First-principles data

CaOF (C2/m, #12) by r²SCAN+D3(BJ) => V/N 12.9 Å³ per atom
K2CdGeS4 (I-4) by SevenNet-0+D3(BJ) (machine-learned potential) => V/N 26.2 Å³ per atom
Ni2AuCu3 (P4/mmm, #123) by HSE06 => V/N 12.3 Å³ per atom
InGa3NAs3 (Pm, #6), under biaxial strain of +2% in the (010) plane by LDA => V/N 20.6 Å³ per atom
Ta2Pd3Ru3Si4 (I4/mmm) by r2SCAN => V/N 13.9 Å³ per atom
CaNi3ZnAl (P2/m, #10), uniaxial [100] strain of -1.5% by HSE06 => V/N 14.9 Å³ per atom
ordered Ba0.5Sr0.5LaF5 (C2, #5) by PBEsol => V/N 15.5 Å³ per atom
Ag2ZnPbSe4 (I-4, #82) by LDA => V/N 25.5 Å³ per atom